compound, space group, case, theory, remark, result
hexagonal lanthanum(III) oxide, -, "substitutional vanadium impurity at the lanthanum site, net spin 3 μB at charge -1 and 4 μB at charge -2, in a metastable form at charge -2", DD-r2SCAN, -, "generalized coordinate change ΔQ, charge states -1/-2 2.97 amu^½ Å; largest atom displacement on changing charge state, -1/-2 0.12 Å"
monoclinic zirconium oxide, No. 14, "substitutional barium impurity at the zirconium site (BaZr), net spin 1 μB at charge +1 and 0 μB at charge 0", HISS, the same atoms are lower as another defect, "generalized coordinate change ΔQ, charge states +1/0 2.53 amu^½ Å; largest atom displacement on changing charge state, +1/0 0.32 Å"